Within r2SCAN+rVV10, Pb4MgSe5 [C2/m] is found to have an average volume per atom of 27 Å³ per atom.
beta-CrPO4 was studied in r2SCAN+U, where its ΔHf equals -2.5 eV/atom.
magnesium nickel oxide (Mg3NiO4) [No. 221] (temperature: 300) was studied in r2SCAN+U, where its four-phonon scattering fraction for heat-carrying modes at room temperature from the Boltzmann transport equation with r2SCAN+U equals 6.1 % and its MFP above which phonons contribute half of κL at room temperature from the Boltzmann transport equation with r²SCAN+U equals 202.7 nm.
the Li-Mn-Sn compound Li3Mn3Sn2 [No. 99] was studied in r2SCAN+DMFT at 600 K with a fixed double counting, paramagnetic, with an assumed rate for phonons, where its electrical resistivity at 600 K from dynamical mean-field theory equals 368 micro-ohm cm and its paramagnetic DMFT Seebeck coefficient at 600 K equals -8 uV/K.